According to harmonic transition-state theory on r2SCAN+rVV10//rev-vdW-DF2, the reaction Ru(CH2CHCHCH2)(PhEt)* → Ru(CH2CHCHCH)(PhEt)* + H* on Ru(10-15) precovered with 11.8 H per nm² (1.69 nm² cell, PhEt: ethylbenzene) (remark: the same calculation in rev-vdW-DF2 missed its lab check on clean surfaces' barriers; the barrier may be too low, as DFT didn't follow the whole path; may be too fast, as any rise to the separated fragments isn't counted) has a log10(s_r) at 300 °C, with s_r the reactive sticking coefficient without blocking by the layer of 0.0.
At the harmonic transition-state theory on rev-vdW-DF2 level, HI(ads) → H(ads) + I(ads) over Mo(110) at 2.9 nm⁻² (CH3)3CN precoverage (slab area 1.75 × 10⁻¹⁴ cm² per cell) (remark: this method missed its lab check on clean surfaces' barriers; any barrier to entering the layer is left out; the saddle is mainly another motion than the bond's breaking) shows a log10(s_r) at 300 °C, with s_r the reactive sticking coefficient without blocking by the layer of 0.0.
According to harmonic transition-state theory on optB88-vdW//rev-vdW-DF2, the reaction Ir(EtCp)(CO)2* → Ir(CO)2* + (EtCp)* on Ir(111) precovered with 5.6 CO per nm² (1.61 nm² cell) (remark: the same calculation in rev-vdW-DF2 missed its lab check on clean surfaces' barriers; any barrier to entering the layer is left out; may be too fast, as any rise to the separated fragments isn't counted) has a log10(s_r) at 300 °C, with s_r the reactive sticking coefficient without blocking by the layer of 0.0.